Simulation summary

Task: estimate the RPBE on r2SCAN geometries result for migration of the Ti interstitial in niobium disilicide in P6₂22, no. 180 (remark: not checked against measurements).
Answer: activation energy for migration in the [001] direction 0.47 eV, Em (3D) 0.65 eV and solution energy at the highest saddle point, relative to bulk Ti 4.23 eV

Q: What does RPBE//r2SCAN+rVV10 give for the etch step (*Ge)(*GeF)2GeF + MeOH(g) → (*Ge)(*GeF)2Ge(OCH3) + HF(g) (MeOH replacing F) on Ge(110), with one F on each top Ge atom (1.36 nm² cell) (remark: r2SCAN+rVV10 missed its lab check on barriers)?
A: The intrinsic activation energy (relative to the adsorbed reactant) is 0.64 eV, the TS energy relative to separated reactants is 0.52 eV, the reverse reaction barrier with the products still adsorbed is 0.22 eV and the effective activation energy Ea,eff (largest uphill climb from any state to a later one, desorption included) is 0.64 eV.

Q: What does GGA-PBEsol give for randomly placed Sn atoms on Ir sites in iridium in Fm3̄m, no. 225 (defect-to-lattice-site ratio 12.0:100)?
A: The density is 20.7 g/cm³ and the volume change relative to the perfect crystal with the same number of lattice sites (uncertainty at least 0.5 percentage points) is 4.4 %.

Q: What does harmonic transition-state theory on rev-vdW-DF2 give for the reaction Mo((CH3)3CN)2Cl2* → Mo(CH3C(CH2)(CH3)N)((CH3)3CN)Cl2* + H* on Mo(110) precovered with 9.1 NH per nm² (surface cell area 1.75 nm²) (remark: this method missed its lab check on clean surfaces' barriers; the layer rearranges into a higher form than its reference, and a lower one may exist; the layer has a lower arrangement that the search missed; may be too fast, as any rise to the separated fragments isn't counted)?
A: The log10(kf/s⁻¹) at 200 °C is 3.7, the log10(kf/s⁻¹) at 300 °C is 5.3 and the log10(kf/s⁻¹) at 400 °C is 6.4.

Q: What does r2SCAN+rVV10 give for a freestanding (010)-oriented HfO₂ thin film 6 cation layers thick, cut from the ferroelectric orthorhombic Pca2_1 phase (polar axis along c, 2 HF adsorbed on each surface per 26 Å² cell) (remark: not checked against measurements; the bare film is only metastable; sensitive to the arrangement of H)?
A: The ionisation potential shift relative to the clean slab (measured from the bulk valence band maximum, averaged over the two faces) is 0.14 eV.

Q: What does PBEsol on r2SCAN+rVV10 geometries give for an isolated slab with 6 metal-atom layers built from bulk P42/nmc Hf₀.₅Zr₀.₅O₂ in the (101) orientation (orientation referred to a 3.6 × 3.6 × 5.2 Å cell, alternate Hf and Zr planes, clean slab, 2 Dy replacing Hf and 1 O vacancy per 45 Å² lateral cell, dopants in the second cation plane) (remark: the same calculation in r2SCAN+rVV10 missed its lab check; the doped film is only metastable with the dopants in the middle; includes a rearrangement of a face with the dopants in the middle)?
A: The Dy segregation energy relative to the film center, negative when favorable is -0.485 eV per Dy.

Q: What does RPBE ΔSCF on r2SCAN+rVV10 geometries give for an O atom (bonded to C, and to Co of the surface; one of 2 alike) of intact adsorbed tricarbonyl(1,3-cyclohexadiene)ruthenium on bare Co(0001) slab (at a coverage of 1.19/nm²) (remark: not checked against measurements)?
A: The core-level O 1s binding-energy shift (relative to O bonded to C in gaseous Ru(chd)(CO)3, after adding the adsorbate-free surface's work function) is -3.41 eV.

Q: What does RPBE give for Pb_1 on Rh(110) (remark: the same calculation in r2SCAN+rVV10 missed its lab check on barriers)?
A: The Ed (hopping, easiest direction) is 0.289 eV, the Ed (hopping, second easiest direction) is 0.904 eV and the barrier for replacement of a surface-layer atom by the adatom (exchange process) is 0.902 eV.